{"formula": "non-polar orthorhombic (Pbcn) HfO2 with N on 6.25% of the anion sites and compensating vacancies on 3.12% of the O sites", "case": "stress-free, Hf32O58N4 cell", "xc": "r²SCAN+rVV10", "volume per cation [Å3]": 36.17}
{"formula": "aqueous Si–Si hydrolysis of the silicon model cluster Si(OH)F2–SiH3", "case": "3 further explicit waters, in pure water, associative path", "xc": "PBE0-D3(BJ)/SMD//B3LYP-D4", "remark": "this method missed its lab check", "ΔG of the reactant complex vs. separated reactants (25 °C) [kJ mol⁻¹]": 8.5, "Gibbs free energy of the first transition state (Si-O bond formation and 2 H transfers) relative to the separated reactants at 25 °C [kJ mol⁻¹]": 48.4, "G(adduct intermediate) − G(separated reactants) at 25 °C [kJ mol⁻¹]": 31.0, "free energy of the second transition state (Si–Si bond breaking, 3 hydrogen transfers) with respect to the isolated reactants at 25 °C [kJ mol⁻¹]": 90.3, "ΔG of the product complex vs. separated reactants (25 °C) [kJ mol⁻¹]": -91.6}
{"formula": "gaseous CrO2F2", "case": "name: difluorodioxochromium", "xc": "r²SCAN-D4//ωB97X-D3(BJ)", "remark": "not checked against measurements; the double hybrid and the other functionals disagree", "vertical ionization potential [eV]": 12.61, "first adiabatic ionization energy [eV]": 12.18, "vertical electron affinity (VEA) [eV]": 2.39, "adiabatic electron affinity (EA_a) [eV]": 3.15, "vertical detachment energy of the anion [eV]": 3.56}
{"formula": "NiAl", "sg": "Pm-3m", "case": "Cu migration by the vacancy mechanism, on Al's site, paired with a vacancy of Al, rich limits set by the pure elements or spontaneous vacancies, ignoring other compounds", "xc": "RPBE on r²SCAN geometries", "remark": "the same calculation in r2SCAN missed its lab check; diffusion in real samples may be far faster", "Ni-rich activation energy for diffusion via equilibrium vacancies [eV]": 2.79, "Al-rich activation energy for diffusion via equilibrium vacancies [eV]": 3.83}
{"formula": "gaseous InH2(NMe3)⁺", "case": "singlet, cation of: dihydrido(trimethylamine)indium", "xc": "ωB97X-D3(BJ)", "centre-to-ligand In–H distance [Å]": 1.682, "distance between In and N [Å]": 2.245, "angle subtended at In by two H atoms [deg]": 151, "angle subtended at In by H and N [deg]": 104}
{"formula": "2×1 reconstruction of the clean Si(001) surface", "case": "reaction C2H4(g) → C2H4* (addition to dangling bonds; one C atom bonds to each site) at the two atoms of one dimer (bare Ge and bare Ge), 2.36 nm² cell", "xc": "r²SCAN+rVV10", "remark": "this method missed its lab check on barriers", "activation barrier from the adsorbed state [eV]": 0.29, "transition state energy with respect to the isolated reactants [eV]": -0.54, "reverse barrier [eV]": 0.92}
{"formula": "aqueous GeF3-H + HF reaction (Ge-H cleavage)", "case": "3 further explicit waters, etchant at 1 mol/L, an alternative to the lowest path found, associative path", "xc": "DLPNO-CCSD(T)/CBS//B3LYP-D4 plus ωB97M-V/SMD solvation", "remark": "this method missed its lab check; rough, as a constrained structure stands in for a saddle; ωB97M-V's barriers for Ge and SiGe are far above those from measured etch rates", "Gibbs energy of activation at 25 °C taken as the largest increase from the reactants or any preceding minimum [kJ mol⁻¹]": 117.4}
{"formula": "(100) HfF4 surface", "case": "reaction Hf(CH3)2* + 2 F* → Hf vacancy + HfF2(CH3)2(g) at a top Hf atom (originally bonded to 6 F), 1.52 nm² cell", "xc": "ωB97M-V//r²SCAN+rVV10", "remark": "not checked against measurements", "energy change on desorption of the etch product [eV]": 3.47}
{"formula": "ruthenium monoaluminide", "sg": "Pm-3m", "case": "ruthenium-site germanium", "xc": "RPBE on r²SCAN geometries", "remark": "not checked against measurements", "solution energy of Ge relative to bulk Ge and bulk Ru [eV]": 0.94}
{"formula": "Si vacancy on the Si-terminated (010) surface of CrB-type ZrSi", "case": "ideal cut, lowest-energy termination", "xc": "r²SCAN + transition-state theory with r²SCAN vibrations", "remark": "this method missed its lab check on pure metals' adatoms", "base-10 logarithm of the defect diffusion coefficient (cm²/s) across [001] at 300 °C": -21.8, "log10(δD_s / cm³ s⁻¹) at 100 °C across [001], stoichiometric crystal": -60.3, "log10(δD_s / cm³ s⁻¹) at 300 °C across [001], stoichiometric crystal": -42.6, "log10(δD_s / cm³ s⁻¹) at 400 °C across [001], stoichiometric crystal": -37.7}
{"formula": "amorphous Al2O3", "case": "reaction Al-O + NH3 → Al-NH2 + H-O of one molecule with one Al-O bond, at one 1.75 Å bond picked for a low product, with the attacked Al bonded to 4 O, and the leaving O to 2 Al at an angle of 141° to the bond", "xc": "r²SCAN+rVV10", "remark": "this method missed its lab check on reaction energies; a learned potential made the glass; other bonds change too; the search is unsure in glasses with a metal; the molecule splits at another bond first; the attacked bond doesn't fully break", "energy of reaction from the separated gas molecule and glass, negative when energetically favored [eV]": -0.24}
{"formula": "the aqueous cleavage of the Si-O bond of Si(CH3)3-OSi(OH)3 (a cluster model of a silylated oxide or low-k film) by water (helped by NH3)", "case": "3 further explicit waters, etchant at 1 mol/L, direct path with no adduct", "xc": "ωB97M-V/SMD//B3LYP-D4", "remark": "this method missed its lab check; the change with temperature is unreliable", "Gibbs energy of activation at 80 °C taken as the largest increase from the reactants or any preceding minimum [kJ mol⁻¹]": 101.3, "decadic logarithm of the Eyring–Polanyi rate per bond in s⁻¹ at 80 °C with etchant at 1 mol dm⁻³": -2.1}
{"formula": "monoclinic zirconium oxide", "sg": "P21/c", "case": "zirconium-site cadmium, charge -2, atom: Zr with 7 O at 1.96 to 2.31 Å, 3.9 Å from the defect", "xc": "r²SCAN ΔSCF", "remark": "such values missed their lab check, which had only other elements", "change in zirconium 3d binding energy from its perfect-crystal value [eV]": -0.54, "initial-state contribution to the Zr 3d core-level shift relative to the perfect crystal [eV]": -0.55, "final-state term of the Zr 3d CLS (referenced to the defect-free bulk) [eV]": 0.01}
{"formula": "zinc blende AlN with Be on 2.08% of the cation sites and O on 2.08% of the anion sites", "case": "stress-free, one quasi-random Al47BeN47O cell", "xc": "PBEsol", "remark": "not checked against measurements", "energy relative to the wurtzite-type (B4) structure [meV per formula unit]": 44.3}
{"formula": "CH2C(CH2)NCH(a) → CH2C(CH2)N(a) + CH(a) at the Si-terminated CoSi2(111) surface", "xc": "RPBE//rev-vdW-DF2", "remark": "not checked against measurements", "ΔE of reaction with adsorbates at infinite separation [eV]": 0.22}
{"formula": "a-In-Ga-O (cation ratio In:Ga = 3:1)", "case": "O atom (bonded to 4 In; 3.49 Å from the defect) at an O vacancy (charge 0; the missing O was bonded to 4 In; nearest metals In at 1.8 Å, In at 2.2 Å, In at 2.3 Å, In at 2.4 Å and Ga at 3.6 Å)", "xc": "HSE06 on r²SCAN geometries", "remark": "such values missed their lab check; a learned potential made the glass; the sign means little, as η is near 1", "C_Q(¹⁷O) [MHz]": 2.64}
{"formula": "PO* on Al-terminated Al3Ti(110)", "xc": "rev-vdW-DF2", "closest O(ads)–Al(surf) contact [Å]": 1.87, "closest O(ads)–Ti(surf) contact [Å]": 2.21, "closest P(ads)–Al(surf) contact [Å]": 2.42, "closest P(ads)–Ti(surf) contact [Å]": 2.55, "r(O–P) within the adsorbate [Å]": 1.72}
{"formula": "isolated neutral He–O atom pair", "case": "lowest electronic state found, relative to the separate atoms", "xc": "scalar-relativistic LDA", "remark": "not checked against measurements", "pair interaction energy at an interatomic distance of 0.6 Å [eV]": 15.96, "pair interaction energy at an interatomic distance of 0.7 Å [eV]": 7.381, "pair interaction energy at an interatomic distance of 0.8 Å [eV]": 3.610, "pair interaction energy at an interatomic distance of 0.9 Å [eV]": 2.034, "pair interaction energy at an interatomic distance of 1 Å [eV]": 1.448, "pair interaction energy at an interatomic distance of 1.1 Å [eV]": 1.309}
{"formula": "isolated neutral F–Ga atom pair", "case": "lowest electronic state found, relative to the separate atoms", "xc": "scalar-relativistic Hartree-Fock", "remark": "not checked against measurements", "pair interaction energy at an interatomic distance of 0.45 Å [eV]": 751.4, "pair interaction energy at an interatomic distance of 0.5 Å [eV]": 547.5, "pair interaction energy at an interatomic distance of 0.6 Å [eV]": 308.3, "pair interaction energy at an interatomic distance of 0.7 Å [eV]": 184.5, "pair interaction energy at an interatomic distance of 0.8 Å [eV]": 114.3, "pair interaction energy at an interatomic distance of 0.9 Å [eV]": 67.89}
{"formula": "the reaction Ru(C2H5)Cp(CO)2(g) + CH3OH(g) → Ru(s) + 7/2 C2H4(g) + 3 CO(g)", "xc": "rev-vdW-DF2", "remark": "this method missed its lab check, putting depositions too far uphill", "electronic energy of reaction [eV]": 4.13, "Gibbs free energy of reaction at 200 °C and 1 bar partial pressure of each gas [eV]": 0.43, "Gibbs free energy of reaction at 300 °C and 1 bar partial pressure of each gas [eV]": -0.27, "Gibbs free energy of reaction at 400 °C and 1 bar partial pressure of each gas [eV]": -0.94}
{"formula": "Ti(0001) bearing 3.4 terrace Cl per nm²", "case": "etch step *TiCl + *Cl → TiCl2(g) (the Ti is an adatom, and takes Cl from the terrace), 1.19 nm² cell", "xc": "r²SCAN+rVV10", "remark": "not checked against measurements; r2SCAN+rVV10's magnetism here may be an artefact; the open-shell product is less sure", "E_rxn to the isolated products [eV]": 4.55, "ΔE_des of the gaseous product [eV]": 4.55, "desorption energy of the gaseous product from its lowest adsorbed form found [eV]": 4.70}
{"formula": "HF-induced gallium–oxygen bond cleavage in [Ga(OH)3–OSi(OH)3]⁻ (a molecular model of gallium silicate) in aqueous medium", "case": "3 further explicit waters, etchant at 1 mol/L, a path on which the metal first binds the new group", "xc": "ωB97M-V/SMD//B3LYP-D4", "remark": "this method missed its lab check; in ωB97M-V/SMD it lies below a neighboring minimum, so is no barrier from that side; includes the metal's uptake of water; the metal may hold too few waters; forms with a further bridge, which can be much lower, were left out", "TS3 free energy vs. free reactants (Ga-O bond rupture, 25 °C) [kJ mol⁻¹]": 3.7}
{"formula": "non-crystalline InGaZnO4 formed by cooling at 270 kelvin per picosecond", "case": "O atom (bonded to 1 In, 1 Ga and 1 Zn; 3.43 Å from the defect) at an O vacancy holding one H (charge -1; as H on metal; the missing O was bonded to 1 In, 1 Ga and 2 Zn; nearest metals Ga at 1.9 Å, Zn at 2.1 Å, In at 2.3 Å, Ga at 2.4 Å and Zn at 2.5 Å)", "xc": "LAK on r²SCAN geometries", "remark": "such values missed their lab check; a learned potential made the glass; metals trap two of the electrons, and in HSE06 such forms are almost never as stable as charge +1", "C_Q(¹⁷O) [MHz]": 4.87}
{"formula": "[MoO2(OH)2(H2O)](aq) + C2H5NO2(aq) = [MoO2(C2H4NO2)(OH)(H2O)](aq) + H2O", "case": "ligand, in any protonation state: glycinate", "xc": "r²SCAN-D4/SMD//B3LYP-D4 with 12 explicit outer waters", "remark": "not checked against measurements, and ωB97M-V/SMD's mean absolute error on binding constants is 1.8 log units", "log K at 25 °C": -0.4}